[HSE06 on r2SCAN geometries] low-density non-crystalline InGaZnO4 (mass density 4.75 g/cm³), In atom (bonded to 5 O; 3.92 Å from the defect) at an O vacancy holding two H (charge +2; as one H on metal and a hydroxyl; the missing O was bonded to 2 In and 1 Ga; nearest metals Ga at 1.7 Å, In at 2.0 Å, In at 2.4 Å, Ga at 3.3 Å and Zn at 3.8 Å) (remark: such values missed their lab check, which had only other elements; a learned potential made the glass): quadrupole coupling C_Q of ¹¹⁵In = 326 MHz